Calculated properties

compound, symmetry, case, method, result, expt.
Nb2Co3Ir, "R-3m, No. 166", -, PET-OMat-S (machine-learned potential), lowest optical phonon at the zone centre (negative if imaginary) -66.18 cm⁻¹, -
LaMoN3, P21/m, -, PBEsol0, computed smallest direct gap 3.040 eV, -
Mo3VSe3Te5, "P3m1, No. 156", at 3 GPa, r2SCAN+rVV10, change in volume -6.265 %, -
antifluorite Li2S, Fm-3m, -, MACE-MPA-0 (machine-learned potential), bulk modulus 38 GPa, bulk modulus 52 GPa